compound, space group, system, method, remark, surface energy [J/m2]
Pt2Pd8Bi, C2/m, "(100) surface, 6.9 Å film", DFT-PBEsol, -, 2.25
tetragonal LaNiAs2, "P4/nmm, no. 129", "(100)-oriented surface, 7.9 Å film", HSE12, doubtful: it includes the strain energy of another functional's geometry, 0.84
cubic CrMnRuSb, "F-43m, no. 216", "(110)-oriented surface, 4.3 Å film", PET-OMat-S (machine-learned potential), -, 1.19
trigonal Ba2MgSn6, "P-3m1, no. 164", "(11-20)-oriented surface, 10.4 Å film", DFT-PBEsol, -, 0.59
tetragonal ScTe4, "P4/mcc, no. 124", "(101)-oriented surface, 9.7 Å film", r2SCAN+SOC, doubtful: it includes the strain energy of another functional's geometry, 0.23
tetragonal Sc2NiAl, "P4/mmm, no. 123", "(110)-oriented surface, 9.1 Å film", DFT-PBEsol, -, 1.50
monoclinic CaTl2I4, "C2/m, no. 12", "(100)-oriented surface, 13.0 Å film", optB88-vdW, doubtful: it includes the strain energy of another functional's geometry, 0.17
L12 Pt3In, "Pm-3m, no. 221", "(111)-oriented surface, 11.5 Å film", r2SCAN+D3(BJ)+SOC, -, 1.91
monoclinic Ag7Cu2, "C2/m, no. 12", "(100)-oriented surface, 17.3 Å film", HSE12s, doubtful: it includes the strain energy of another functional's geometry, 0.97
Sc4Cu2ZnAl, R-3m, "(11-20) surface, 9.3 Å film", PET-MAD-S 1.6 (machine-learned potential), -, 1.43
orthorhombic BaSe3, "Cmcm, no. 63", "(001)-oriented surface, 11.7 Å film", DFT-r2SCAN, -, 0.23
Ca2Pd3, Cmce, "(110) surface, 4.7 Å film", DFT-HSE06, doubtful: it includes the strain energy of another functional's geometry, 1.05